- C1 Hf3 N2 (space group No. 2), neutral antisite nitrogen on the carbon sublattice, 24-atom cell, chemical potentials of the pure elements: PET-OMAD-S (machine-learned potential) formation energy -1.56 eV
- Pt2NiAgCu8 (space group P2/m), neutral Cu vacancy (site 5 of 5), 24-atom cell, from the pure elements: DFT-HSE06 (remark: doubtful: it includes the strain energy of another functional's geometry) formation energy 1.41 eV
- Co7 Ge6 Ti4 (space group No. 229), neutral oxygen in an interstitial position, 34-atom cell, chemical potentials of the pure elements: DFT-r2SCAN formation energy -0.65 eV
- Au13 Pt2 (space group No. 2), neutral vacant gold site (site 6 of 7), 30-atom simulation cell, Au-rich chemical potentials: DFT-PBEsol formation energy 0.84 eV
- Bi3 Sb1 Y4 (space group No. 13), neutral vacant bismuth site (site 1 of 3), 32-atom cell, chemical potentials of the pure elements: DFT (LDA) (remark: doubtful: it includes the strain energy of another functional's geometry) formation energy 3.39 eV
- ZrRhAl5 (space group P4/mmm), neutral Rh interstitial, 28-atom cell, from the pure elements: DFT-r2SCAN formation energy -1.39 eV
- TiMo3Se7Te (space group P1), neutral Mo-on-Se antisite (site 2 of 7), 24-atom cell, from the pure elements: r²SCAN+rVV10 (remark: doubtful: the cells may differ in a second way, such as a distortion that only some of them made, so their differences needn't come from the stated change) formation energy 3.90 eV
- Si3 Y4 (space group No. 220), neutral oxygen in an interstitial position, 28-atom simulation cell, Si-rich chemical potentials: DFT-HSE06 (remark: doubtful: it includes the strain energy of another functional's geometry) formation energy -3.56 eV
- Zr3Ti3Ge2P (space group P-62m), neutral Ge vacancy, 27-atom cell, from the pure elements: DFT-PBEsol formation energy 4.44 eV
- ordered In0.4Ga0.6P (space group No. 119), neutral vacant gallium site (site 2 of 2), 30-atom cell, chemical potentials of the pure elements: DFT-r2SCAN formation energy 4.81 eV
- As1 Ca1 La1 Se1 (space group No. 160), neutral vacant selenium site, 28-atom cell, chemical potentials of the pure elements: DFT-PBEsol formation energy 4.30 eV
- Pt2 S1 Se5 Sn1 (space group No. 156), neutral vacant selenium site (site 2 of 5), 36-atom cell, chemical potentials of the pure elements: r²SCAN+rVV10 formation energy 2.28 eV